DFT results

At the r2SCAN meta-GGA level, ErPdTl (space group P-62m) shows a spectral reflectance R(λ) at 450 nm of 41 %, a spectral reflectance R(λ) at 550 nm of 56 %, a spectral reflectance R(λ) at 633 nm of 52 % and a spectral reflectance R(λ) at 650 nm of 51 %.
According to r²SCAN shifted to the HSE06 gap+SOC, Na4BaBi2 (space group R-3m) has a real part of the refractive index at 589 nm with the electric field perpendicular to c of 3.13 and a n (E ∥ c, λ = 589 nm) of 3.17.
At the HSE06 hybrid DFT level, CsCo2InCl8 (space group R-3) shows a computed VBM–CBM gap of 3.74 eV.
According to r²SCAN+rVV10, Y2NICl2 (space group C2/m, monoclinic) has a NN Y–N separation of 2.22 Å, a NN Y–Cl separation of 2.73 Å and a NN Y–I separation of 3.10 Å.